amorphous Ga2O3, Ga atom (with a share of the trapped electrons; neighbours O at 1.89, 1.89 and 1.93 Å; nearest metal Ga at 2.54 Å; 4.1 Å from the defect) at interstitial H (charge -1; as a hydroxyl; nearest metals Ga at 2.4 Å, Ga at 2.5 Å, Ga at 2.7 Å, Ga at 2.7 Å and Ga at 2.8 Å) by r2SCAN (remark: not checked against measurements; a learned potential made the glass; metals trap two of the electrons; without the cell's charged background, about 0.2 eV higher per unit of positive charge; with the core hole its sign may differ) → initial-state Ga 1s core-level binding energy shift relative to the Ga average in the defect-free film -0.55 eV, Ga 1s binding energy shift in the initial-state approximation, relative to the same atom without the defect -0.49 eV
H-decorated V_Ga near the SiO2/polar-face GaN interface, in the GaN, 3.3 Å away from interface 1 with SiO2, gallium face (0001) by r2SCAN (remark: one site in one model; one charge is only metastable; the defect moves or rebonds away from this site; a broken-symmetry spin state; the same calculation in HSE06 missed its lab check) → +2/+1 trap level above the GaN valence band edge -0.80 eV
amorphous In-Zn oxide (In:Zn = 2:1), O atom (neighbours Zn at 1.98 Å (which has 3 O), Zn at 2.09 Å (5 O), In at 2.20 Å (6 O), In at 2.23 Å (5 O); 2.45 Å from the defect) at an O vacancy (charge 0; the missing O was bonded to 3 In and 1 Zn; nearest metals In at 1.7 Å, Zn at 1.8 Å, In at 2.2 Å, In at 3.0 Å and In at 3.3 Å), 1 eV broadening, energy scale calibrated to ZnO's measured peak by LAK with a full core hole on r2SCAN geometries (remark: such values missed their lab check; a learned potential made the glass; it may ionize in a larger cell) → onset energy of the oxygen K-edge NEXAFS spectrum at the 0.25 Mb level 530.84 eV, absorption-weighted mean photon energy ⟨E⟩ at the O K edge from 528 to 548 eV 538.24 eV, energy position of peak 1 of 3 in the O K-edge X-ray absorption near-edge structure 532.8 eV, O K-edge photoabsorption peak location (no. 2 of 3) 534.5 eV, energy of the 3rd of 3 absorption maxima at the oxygen K edge 537.6 eV
HfC (space group Fm-3m), dissolved W, rich limits set by the pure elements or spontaneous vacancies, ignoring other compounds by RPBE on r2SCAN geometries (remark: not checked against measurements) → equilibrium activation energy for diffusion by the interstitial mechanism, relative to its most stable site (Hf-rich limit) 9.80 eV, equilibrium activation energy for diffusion by the interstitial mechanism, relative to its most stable site (C-rich limit) 10.92 eV
reaction Ni(tmeda)Cl2* → NiCl2* + tmeda* on Al/Ni-terminated NiAl(110) precovered with 11.0 H per nm², 1.64 nm² cell, tmeda: tetramethylethylenediamine by harmonic transition-state theory on RPBE//rev-vdW-DF2 (remark: only an estimate, as no saddle converged; may be too fast, as any rise to the separated fragments isn't counted; may be bound too weakly, as this method favours another spin) → base-10 logarithm of the forward reaction rate constant in s⁻¹ at 200 °C 6.8, base-10 logarithm of the forward reaction rate constant in s⁻¹ at 300 °C 7.9, base-10 logarithm of the forward reaction rate constant in s⁻¹ at 400 °C 8.7
O dangling bond (backed by one Si) with added H near the interface of SiO2 on 3C-SiC(001), in the amorphous SiO2, 3.6 Å away from interface 1 by r2SCAN (remark: one site in one model; its depth differs with its charge; a lower structure may be missing; the same calculation in HSE06 missed its lab check) → binding energy (positive if bound) relative to interstitial H 4.9 Å into the amorphous SiO2 (Fermi level at mid-gap of 3C-SiC) 3.94 eV, binding energy (positive if bound) relative to interstitial H 4.9 Å into the amorphous SiO2 (Fermi level at the CBM of 3C-SiC) 3.94 eV
Si2N2O (space group Cmc21), S migration by the interstitial mechanism, path: the lowest for long-range travel along one line, charge -2 by HSE06 (remark: not checked against measurements) → barrier height for migration 0.94 eV, migration volume (positive if pressure raises the barrier) 0.6 Å3, ∂Em/∂ε_biax in the (001) plane, tensile strain positive -30 meV/%, strain sensitivity of the diffusion (migration) barrier, ∂Em/∂ε, uniaxial stress along [100], tension positive 0 meV/%
H3PO4-induced Ga–O cleavage of Ga(OH)2(H2O)–OZn(OH)(H2O)2 in the aqueous phase (cluster representing an oxide of In, Ga, Zn or Sn, such as IGZO or ITO), 3 additional explicit water molecules, 1 M etchant, alternative to the lowest pathway found, incoming group binds to the metal first by LC-ωPBE-D3(BJ)/SMD//B3LYP-D4 (remark: this method missed its lab check; the metal has fewer neighbors than in many solids, so may react far more easily than its film; the metal may hold too few waters; ωB97M-V's barriers on metals are below measured ones; forms with a further bridge, which can be much lower, were left out) → largest free energy barrier at 25 °C measured from the reactants or any preceding minimum 52.6 kJ/mol
the gas-phase ligand exchange ScBr3 + SiH(CH3)3 → ScHBr2 + SiBr(CH3)3 by ωB97M-V//ωB97X-D3(BJ) (remark: not checked against measurements) → enthalpy change of the reaction at 298 K 102.6 kJ/mol, molar Gibbs energy change on reaction at 100 °C and a pressure of 1 bar 96.9 kJ/mol, molar Gibbs energy change on reaction at 200 °C and a pressure of 1 bar 94.5 kJ/mol, molar Gibbs energy change on reaction at 300 °C and a pressure of 1 bar 92.0 kJ/mol, molar Gibbs energy change on reaction at 400 °C and a pressure of 1 bar 89.2 kJ/mol
hydroxylated α-Al2O3(1-102) (4.1 terminal OH/nm², 4.1 bridging OH/nm²), C atom (bonded to 3 H and C) of intact adsorbed EtOH, areal coverage of 0.82 per square nanometer by PBEsol ΔSCF on r2SCAN+rVV10 geometries (remark: not checked against measurements) → ΔBE C 1s (ref. C bonded to 3 H and C in gas-phase EtOH) -0.49 eV
C (carbon) (space group Fd-3m), Mn at a substitutional site, μ_tot(q = 0) = 1 μB, μ_tot(q = -1) = 0 μB by r2SCAN (remark: such values missed their lab check) → FWHM at 0 K of the luminescence from electron capture by a centre of charge 0 0.14 eV, emission FWHM at 0 K for hole capture in charge state -1 0.14 eV
cubic scandium trialuminide (space group Pm-3m, #221), random distribution of Pd on the Al sublattice, c = 2.9/100 per lattice site, or 4% relative to Al sites only by PBEsol → electronic density of states at the Fermi energy, N(EF) 0.33 states/(eV atom)